{"compound": "SC16 GaAs", "space_group": "Pa-3", "system": "-3% uniaxial strain along [111]", "method": "CAM-B3LYP", "total energy per atom referenced to zero strain [meV per atom]": 9.211, "uniaxial stress (tension positive) [GPa]": -4.583}
{"compound": "Ca2Au2Cu3", "space_group": "C2/m", "system": "-2.4% uniaxial strain along [001]", "method": "SevenNet-0 (machine-learned potential)", "total energy per atom referenced to zero strain [meV per atom]": 2.123, "uniaxial stress (tension positive) [GPa]": -1.463}